Formula	Symmetry	System	Functional	Remark	Result
Sb2Te5	C2/m, #12	free-standing 2D crystal, 3L	DFT-LDA	-	calculated smallest direct gap 0.475 eV
La2Fe4AsPN2	Amm2	-	r2SCAN meta-GGA	-	transverse speed of sound in a polycrystal 3.273 km/s; elastic Debye temperature 435.4 K
Au4PdCa5	P4/mmm, #123	-	r2SCAN meta-GGA	-	lattice constant a 3.581 Å; lattice constant c 17.94 Å; density 7.900 g/cm³; mean distance to the nearest neighbour 3.095 Å; shortest distance between two atoms 3.054 Å
Au3Ba4	-	(10-11)-oriented slab, thickness ≈ 9 Å, Ca substituted for the outermost Ba	DFT (PBEsol)	-	calculated band gap 0.00 eV
RuNb3	Fm-3m, #225	Mo_Nb (next to 8 Nb), 1 in every 24 substituted	r2SCAN+D3(BJ)-ATM	-	substitution energy -0.21 eV
Au8Sb	I4/mmm, #139	-	r2SCAN+SOC	-	density of states within about 0.2 eV of the Fermi level 0.308 states/eV per atom
(110)-oriented RuTa3 surface	Fm-3m, #225	film thickness 9.0 Å	MACE-MPA-0 (machine-learned potential)	-	surface energy 2.57 J/m2
Zr5Si3	P-31m, #162	Sb_Si, 1 in every 18 substituted	r2SCAN meta-GGA	-	substitution energy 0.35 eV
Pt3RuLa2P4	P-4m2, #115	neutral Vac_La, vs. pure elements, 30 atoms/cell	DFT (PBEsol)	-	defect formation energy 4.56 eV
ordered Cd0.75Zn0.25Se0.5Te0.5	Amm2, #38	neutral Vac_Zn, periodic cell with 32 atoms	r2SCAN+D3(BJ)	-	calculated widest gap near the Fermi level 1.181 eV; calculated gap between filled and empty levels 0.000 eV
(100)-oriented WHf2Si2 surface	P4/mbm, #127	film thickness 13.2 Å	r2SCAN meta-GGA	-	density of states within about 0.2 eV of the Fermi level 0.603 states/eV per atom
MoSiGe	P3212, #153	-	MACE-MPA-0 (machine-learned potential)	-	bulk modulus 208 GPa
(100)-oriented Mo8W2Nb surface	C2/m, #12	film thickness 11.2 Å	r2SCAN+SOC	-	density of states within about 0.2 eV of the Fermi level 0.720 states/eV per atom
Zr2NiCu	P21/m	(010) surface, 8.3 Å film	r2SCAN meta-GGA	-	surface energy 1.98 J/m2
(100)-oriented NiEuGe3 surface	I4mm, #107	film thickness 4.3 Å	DFT (PBEsol)	doubtful	density of states within about 0.2 eV of the Fermi level 1.276 states/eV per atom
(101)-oriented Zr2La2O5Te2 surface	I4/mmm, #139	film thickness 8.1 Å	HSE06 hybrid DFT	-	electron affinity 1.89 eV